Task: estimate the r²SCAN result for FeAlAm3S7 (space group No. 173).
Answer: energy of formation -1.61 eV/atom

Task: estimate the r²SCAN result for TiFe4Rh (space group No. 216).
Answer: energy of formation -0.16 eV/atom

Task: estimate the r²SCAN result for Ca2Pt4Ge3As (space group No. 115).
Answer: energy of formation -0.82 eV/atom

Q: What does r²SCAN give for FeCoIr2 (space group No. 119)?
A: The energy of formation is -0.02 eV/atom.

Q: What does r²SCAN give for WCr3B2 (space group No. 42)?
A: The energy of formation is -0.19 eV/atom.

Task: estimate the r2SCAN+rVV10 result for GaNb2Te4 (space group No. 12).
Answer: energy of formation -0.44 eV/atom

Q: What does r²SCAN give for Na4CdTeO6 (space group No. 5)?
A: The energy of formation is -1.66 eV/atom.

Task: estimate the r2SCAN+rVV10 result for CsRb2AsCl6 (space group No. 14).
Answer: energy of formation -1.73 eV/atom

Task: estimate the r2SCAN+U result for Cs2CeCu3F12 (space group No. 166).
Answer: energy of formation -2.75 eV/atom

Q: What does r²SCAN give for Sr2Rh2Sn3 (space group No. 12)?
A: The energy of formation is -0.64 eV/atom.

Task: estimate the r²SCAN result for ordered Mg0.5Zn0.5Ru (space group No. 99).
Answer: energy of formation -0.05 eV/atom

Q: What does r2SCAN+rVV10 give for PbAc2Si2S8 (space group No. 9)?
A: The energy of formation is -1.53 eV/atom.

Task: estimate the r²SCAN result for KMgPO4 (space group No. 14).
Answer: energy of formation -2.72 eV/atom

Task: estimate the r²SCAN result for BaSrPd (space group Imma).
Answer: energy of formation -0.43 eV/atom

Task: estimate the r2SCAN+U result for Mn2Ti3W(PO4)6 (space group No. 146).
Answer: energy of formation -2.64 eV/atom

Task: estimate the r²SCAN result for Zn3Ga2Sn (space group No. 12).
Answer: energy of formation 0.10 eV/atom

Q: What does r2SCAN+U give for Cs3Fe2F9 (space group No. 194)?
A: The energy of formation is -2.89 eV/atom.

Q: What does r²SCAN give for LiSnO(AsO4) (space group No. 15)?
A: The energy of formation is -1.76 eV/atom.

Task: estimate the r²SCAN result for Ti2CuGa (space group No. 123).
Answer: energy of formation -0.31 eV/atom

Task: estimate the r²SCAN result for Y2PdAu3Ga4 (space group No. 115).
Answer: energy of formation -0.72 eV/atom

Task: estimate the r²SCAN result for In15Sn4Bi (space group No. 123).
Answer: energy of formation 0.06 eV/atom

Q: What does r2SCAN+rVV10 give for Tl2MgSn2S6 (space group No. 12)?
A: The energy of formation is -0.74 eV/atom.

Task: estimate the r²SCAN result for Rh3Pt4Cu2 (space group No. 12).
Answer: energy of formation -0.06 eV/atom

Task: estimate the r2SCAN+rVV10 result for HgAl2Se3 (space group No. 12).
Answer: energy of formation -0.72 eV/atom

Task: estimate the r2SCAN+rVV10 result for Cs2La2ZrSe6 (space group No. 12).
Answer: energy of formation -1.93 eV/atom

Q: What does r2SCAN+rVV10 give for CsSr2Cl5 (space group No. 71)?
A: The energy of formation is -2.78 eV/atom.

Q: What does r2SCAN+rVV10 give for LiSnSbCl6 (space group No. 149)?
A: The energy of formation is -1.31 eV/atom.

Task: estimate the r²SCAN result for Fe3PdSb8 (space group No. 10).
Answer: energy of formation -0.04 eV/atom

Task: estimate the r²SCAN result for KEr(SO4)2 (space group P21/c).
Answer: energy of formation -2.29 eV/atom

Q: What does r2SCAN+U+rVV10 give for Tl2VI4Cl2 (space group No. 12)?
A: The energy of formation is -0.77 eV/atom.

Q: What does r²SCAN give for HfNi2Zn3 (space group No. 191)?
A: The energy of formation is -0.32 eV/atom.

Task: estimate the r2SCAN+U+rVV10 result for Hg3MoTe2F6 (space group No. 12).
Answer: energy of formation -1.70 eV/atom